Computed values

Q: What does HSE06 give for Ge$_5$Sn [P3m1] (at 4.5 GPa) (remark: doubtful)?
A: The theoretical band gap is 0.21 eV.

Q: What does r2SCAN+SOC give for LaNi2P2 [I4/mmm] (-1% biaxial strain in the (001) plane)?
A: The mean density of states in a window of roughly ±0.2 eV centred on E$_F$ is 0.561 states/eV per atom, the energy difference ΔE with respect to the unstrained lattice is -3.008 meV atom⁻¹ and the average in-plane stress (tensile positive) is 1.530 GPa.

Q: What does r2SCAN give for BrCl$_5$Cs$_2$Ge [I4mm] (-0.8% uniaxial strain along [110])?
A: The average volume per atom is 31.5 Å^3/atom.

Q: What does HSE06 give for O$_7$Sb$_2$Sr$_2$ [Imma] (-1.6% biaxial strain in the (001) plane)?
A: The theoretical lowest direct bandgap is 3.889 eV.

Task: estimate the LDA result for CaSb2SnO6 [R3].
Answer: formation energy from the elements -2.02 eV/atom

Task: estimate the PBEsol result for Br$_5$ClCs$_2$Pu [Cm].
Answer: arithmetic mean of the Voigt and Reuss shear moduli 4.95 GPa, E$_{VRH}$ 12.98 GPa, Γ-point frequency of the computational cell's topmost phonon branch 261.7 cm-1, maximum local spin moment 4.030 μ_B, ΔH$_{mix}$ relative to Cs$_2$PuCl$_6$ (P-3m1) and Cs$_2$PuBr$_6$ (P-3m1) 1.523 meV atom⁻¹ and Hill-averaged Poisson ratio 0.312

Q: What does r2SCAN give for MgS$_5$Sn$_4$ [R-3m] (on the lattice of Pb4MgS5)?
A: The lowest q = 0 optical phonon frequency ν$_{opt}$ (minus sign if imaginary) is -88.10 cm-1.

Task: estimate the r2SCAN result for AuBi$_3$Cu [P2$_1$/m].
Answer: lowest q = 0 optical phonon frequency ν$_{opt}$ (minus sign if imaginary) 30.13 cm-1

Task: estimate the DD-RSH-CAM result for Ba$_2$O$_9$SrY$_4$ [R3].
Answer: theoretical band gap 6.43 eV

Task: estimate the vdW-DF3-opt1 result for HfZr3C2As2 [P3m1].
Answer: theoretical band gap 0.00 eV

Task: estimate the MACE-MPA-0+D3(BJ) (machine-learned potential) result for Ti2Sn3S10 [P-3m1].
Answer: average volume per atom 20.7 Å^3/atom

Task: estimate the HSE06 result for CdGeLi$_2$Se$_2$Te$_2$ [Fmm2].
Answer: theoretical lowest direct bandgap 1.424 eV